Task: estimate the PBEsol on HSE06 geometries result for the tantalum–nitrogen complex (Ta(Zr)–N(O)) in baddeleyite (ZrO2) (charge -1, spin 1/2, on the O site with 4 Zr at a mean 2.21 Å, about C1 symmetry, nucleus: Zr with 6 O at 2.07 to 2.32 Å and 1 N at 2.19 Å, 3.26 Å from the atom with the most spin) (remark: hardly checked against measurements for such a metal; the isotropic part is numerically unsure by about 3 MHz; the isotropic part lacks core polarization).
Answer: isotropic ⁹¹Zr hyperfine coupling a 13.3 MHz

Task: estimate the r²SCAN result for a freestanding NW (wire axis ∥ [110], D = 0.63 nm) of Os2Al3 (I4/mmm) (10 atoms per repeat, as Al6Os4) (remark: not checked against measurements; magnetic here, unlike the bulk, perhaps spuriously).
Answer: excess energy over the bulk crystal (0 K) 1.373 eV/atom and excess energy per nominal surface area (0 K) 2.53 J/m²

Task: estimate the r²SCAN result for O vacancy in the vicinity of the a-In2O3/a-HfO2 interface (0.6 Å into the amorphous In2O3 from interface 1, at a site bonded to 1 Hf + 2 In) (remark: one site in one model; shallow levels aren't counted; a lower state of another sort isn't counted; a lower structure may be missing).
Answer: stable charge across the gap of amorphous In2O3 2 e

Q: What does r2SCAN+rVV10 give for the etch step (*N)2(*NH)SiH + HCl(g) → (*N)(*NH)SiHCl + *NH (HCl breaking the Si-N back bond (to *N)) on β-Si3N4(0001) with 6.0 Si-H and 6.0 NH per nm² (1.50 nm² cell)?
A: The length of the new Si-Cl bond in the product is 2.24 Å and the length of the new N-H bond in the product is 1.01 Å.

Q: What does r²SCAN give for an O atom (bonded to 1 In and 3 Zn; 2.86 Å from the defect) at an O vacancy holding one H (charge -1; as H on metal; the missing O was bonded to 1 Ga and 3 Zn; nearest metals Zn at 1.6 Å, Zn at 1.8 Å, Ga at 1.9 Å, Zn at 2.0 Å and In at 3.4 Å) in amorphous form of InGaZnO4 (remark: such values missed their lab check; a learned potential made the glass; metals trap two of the electrons, and in HSE06 such forms are almost never as stable as charge +1)?
A: The quadrupole coupling C_Q of ¹⁷O is -1.91 MHz and the field-gradient asymmetry η is 0.76.

Q: What does PBEsol give for Cl diffusion along the coincidence interface of Ru(0001) with Si-terminated 3C-SiC(111) (matched at 4:3 surface cells, rotated by 30°, SiC strained by 1.4% and 1.4%) (remark: the same calculation in r2SCAN missed its lab check; an idealized interface)?
A: The segregation energy from its most stable site in bulk Ru (negative if bound) is -1.69 eV.

Q: What does PBEsol (partly with r2SCAN force constants) + T-matrix and Boltzmann transport give for a ruthenium interstitial defect in AlN (charge +2, no free-carrier scattering, averaged over directions) (remark: the same calculation in r2SCAN missed its lab check on dopants that give free carriers; the defect's scattering is probably a little low)?
A: The threshold defect concentration (lowering the lattice thermal conductivity at 300 K by 10%) is 3.6e+18 cm⁻³ and the threshold defect concentration (lowering the lattice thermal conductivity at 300 K by 50%) is 4.3e+19 cm⁻³.

Task: estimate the r²SCAN result for Pca2₁ ZrO2 with 6.25% Al on cation sites and 3.12% Cl on anion sites (stress-free, one quasi-random Zr30Al2O62Cl2 cell) (remark: not checked against measurements).
Answer: mean optical permittivity 4.92

Q: What does rev-vdW-DF2//r2SCAN+rVV10 give for the reaction SiH3(g) + H* → SiH4(g) (abstraction by a radical) at a surface Ge atom on H/Ge(001)-(2×1) (2.56 nm² cell) (remark: r2SCAN+rVV10 missed its lab check on barriers; no saddle was found)?
A: The overall barrier (largest rise from any state to a later one, desorption included) is 0.22 eV.

Q: What does r2SCAN+rVV10//rev-vdW-DF2 give for Ir(cod)Cp adsorbed on Ir(111) precovered with 5.6 NH per nm² (1.61 nm² cell, cod: 1,5-cyclooctadiene) (remark: the same calculation in rev-vdW-DF2 missed its lab check on clean surfaces; the layer has a lower arrangement that the search missed; the search may have missed a lower arrangement of the layer)?
A: The formation energy (against Ir(cod)Cp(g)) is -1.27 eV.

Task: estimate the r2SCAN+rVV10 result for polar orthorhombic (Pca21) HfO2 with Ca on 6.25% of the cation sites and Nb on 12.5% of the cation sites (stress-free, one quasi-random Hf26Nb4Ca2O64 cell).
Answer: effective coordination number of O 3.3 and mean bond length of O 2.118 Å

Q: What does HISS give for the nitrogen–germanium complex (N(i)–Ge(Ga)) in GaN (net spin 1 μB at charge +1 and 0 μB at charge 0) (remark: from an extrapolated curve; such barriers missed their lab check, and real ones can be far lower)?
A: The classical capture barrier from the configuration-coordinate curves (hole capture at charge 0) is 0.49 eV.